When Gd on As's site in alpha-As2Te3 (C2/m) (on the 4i site with 3 Te neighbours at a mean 2.67 Å) is calculated with r2SCAN+rVV10, the net atomic charge of Gd from Bader analysis, defect charge state 0 is 1.66 e.